compound, space group, case, functional, surface formation energy [J m⁻²]
Ag2In2SeS3, C2, (110) surface, r2SCAN+rVV10, 0.5
La2LiO6Ru, "P21/c, monoclinic", (11-3) facet, r²SCAN, 1.2